At the DD-RSH-CAM level, a C$_{Sn}$ center in romarchite (tin monoxide) (remark: this method missed its lab check) shows a sole stable charge state of 0.00 e.